Calculated properties

With r²SCAN, we obtain for Sc7YO7 in F-43m, no. 216 a volume of 12.2 Å³/atom.

Calculations on Bi4Cu3La3 in I-43d, no. 220 with r2SCAN+rVV10 yield a shear modulus of 47 GPa and a Young's modulus of 116 GPa.

With r2SCAN+rVV10, we obtain for W3KTe3 in P6_3/m, no. 176 a net moment of 0.00 μB/atom.

Calculations on Ni3Co in P-6m2, no. 187 (double counting: fixed, bands: r2scan, kelvin: 600) with r2SCAN+DMFT at 600 K with a fixed double counting, paramagnetic, with an assumed rate for phonons yield a resistivity at 600 K by DMFT of 37 μΩ cm and a Seebeck coefficient at 600 K by DMFT of 0.0 μV/K.